Simulation summary

According to WC, neutral Cr(i) in Ba2ZrCrO6 (space group I4/mmm, #139) (cell size N_atoms = 30) has a near-Fermi-level density of states (DOS, window half-width ≈ 0.4 eV) of 0.250 states/eV per atom, a spin polarization near E_F of 98.10 %, a net magnetic moment of the simulation cell (spin only) of 12 Bohr magnetons and a largest local spin magnetic moment μ_spin of 3.358 Bohr magnetons.
At the DFT (PBEsol) level, Co substituting for Cu in Pt3Cu2Al10 (space group I4/mmm) (1 in 4) shows a near-Fermi-level density of states (DOS, window half-width ≈ 0.4 eV) of 0.401 states/eV per atom.